{"compound": "Sn6MnLa17O36", "space_group": "P1", "method": "Slack's formula on r2SCAN's elastic constants", "lattice thermal conductivity at 300 K by Slack's formula [W/(m K)]": 0.7}